- C15 CePt2: PET-OMat (a learned potential that was trained on PBE), at its own relaxed structure and not DFT's volume 19.5 Å³ per atom